| compound | symmetry | functional | calculated energy band gap [eV] |
|---|---|---|---|
| ZrGaKSe<sub>4</sub> | C2/m, no. 12 | HSE06 hybrid DFT | 1.08 |